According to r²SCAN+rVV10, Na7Sb6S13 [C2/m] has a V/N of 22.2 Å³ per atom.

At the a fit to the RPA's screening (on r²SCAN's bands) level, LiBaYSe3 [P21/m] shows an inverse screening length of 1.20 Å⁻¹.

At the DFT-r2SCAN level, VMnGe [P-62m] shows a magnetic moment of 0.54 μ_B/atom.

According to DFT-r2SCAN, MgBeH4 [I41/amd] has a ρ of 1.26 g/cm³, a signed distance to the hull of all other phases (positive above) of 6 meV atom⁻¹ and a cohesive energy of the solid of 2.65 eV/atom.